Computed values

* low-density non-crystalline InGaZnO$_4$ (mass density 5.53 g/cm³), O atom (bonded to 1 In, 1 Ga and 1 Zn at 1.84 to 2.16 Å), pristine structure from quench run 1: r²SCAN with semicore states (remark: such values missed their lab check; a learned potential made the glass) ¹⁷O quadrupole coupling constant (C_Q) 4.56 MHz